crystal & symmetry & case & theory & remark & smallest nearest-neighbour separation between rhenium atoms [Å] & d$_{min}$(Re–Al) [Å] & smallest nearest-neighbour separation between aluminum atoms [Å] \\
\hline
Al6Re & Cmcm & antisite disorder, long-range order parameter 0.75, where 1 is ordered and 0 random & DFT (PBEsol) & the perfect host distorts too & 2.49 & 2.47 & 2.48 \\